DFT results

Within PET-MAD-S 1.6+D3(BJ) (machine-learned potential), Cd2TeSe (No. 115) is found to have a mixing energy relative to CdTe and CdSe in the F-43m structure of 13.51 meV atom⁻¹.